{"formula": "wurtzite GaN", "case": "manganese–vacancy complex (MnGa–VGa), charge 0, spin 5/2, about Cs symmetry, nucleus: Ga with 4 N at 1.95 Å, 3.19 Å from the atom with the most spin, mean of 2 alike", "xc": "PBEsol on HSE06 geometries", "remark": "may be spin-contaminated; not a gapped ground state in this method", "quadrupole coupling eQVzz/h of ⁶⁹Ga [MHz]": -2.22, "net spin on the atom (in its Voronoi cell) [electrons]": 0.010}